First-principles data

Formula & Space group & Functional & Remark & net magnetization [Bohr magnetons per atom] \\
\hline
Li$_2$BeCl$_4$ & I$\bar{4}$ & r²SCAN & - & 0.00 \\
cubic double perovskite Ba$_2$LuBiO$_6$ & - & r2SCAN+rVV10 & - & 0.00 \\
lithium tetrafluoronickelate(II) (Li$_2$NiF$_4$) & I4/mmm & r2SCAN+U & - & 0.00 \\
Sr$_2$MgP$_2$ & Cmc2$_1$ & r2SCAN+rVV10 & - & 0.00 \\
NaSnP & P6$_3$mc & r²SCAN & - & 0.00 \\
Os$_2$Rh & Cmcm & PBE & - & 0.00 \\
La$_2$ThIn & P4/mmm & r²SCAN & - & 0.00 \\
LiBa$_2$CuTe$_4$ & P$\bar{4}$m2 & r2SCAN+rVV10 & - & 0.00 \\
RbTlTiO$_3$ & Cmcm & r²SCAN & - & 0.00 \\
MgAu$_2$Ga & P6$_3$/mmc & r²SCAN & - & 0.00 \\
TaNbTe6 & Pm & r2SCAN+rVV10 & - & 0.00 \\
Ti$_3$Mo$_2$Ga$_3$H & P6$_3$/mcm & r²SCAN & - & 0.00 \\
BaCrTe$_2$ & Cmcm & r2SCAN+rVV10 & - & 0.00 \\
cadmium hydroxide (Cd(OH)$_2$) & Cmc2$_1$ & r2SCAN+D4 & - & 0.00 \\
RaPt$_2$O$_4$ & Pnma & r²SCAN & - & 0.00 \\
LuH3 & Fm-3m & r²SCAN & - & 0.00 \\
yttrium dibromide (YBr$_2$) & I4/mmm & r2SCAN+rVV10 & - & 0.00 \\
Li3TlCl6 & C2/m & r²SCAN & - & 0.00 \\
Ba$_3$Ho$_4$O$_9$ & R$\bar{3}$c & r²SCAN & 4f moments left out & 0.00 \\
SnBr2Cl4 & C222 & PBE & - & 0.00 \\
Sr2BiTaO6 & P21 & r²SCAN & - & 0.00 \\
Na$_2$LuAgO$_3$ & P4/mmm & r²SCAN & - & 0.00 \\
Y$_6$C$_3$I$_7$ & Cm & r2SCAN+rVV10 & - & 0.00 \\
NiSi$_4$ & P3m1 & r²SCAN & - & 0.00 \\
MgBe$_2$B$_2$C & I4/mmm & r²SCAN & - & 0.00 \\
Cs$_2$PbSe$_2$ & C2/c & PBE & - & 0.00 \\
Ti$_3$CdN & Pm$\bar{3}$m & r²SCAN & - & 0.00 \\
LiMgAgIn & F$\bar{4}$3m & r²SCAN & - & 0.00 \\
SrAlSnTaO6 & R3m & r2SCAN+rVV10 & - & 0.00 \\
YCuSi & P$\bar{6}$m2 & r²SCAN & - & 0.00 \\
Ru2RhPt4H & I4/mmm & r²SCAN & - & 0.00 \\
SrAuO2 & P4/mmm & r2SCAN+rVV10 & - & 0.00 \\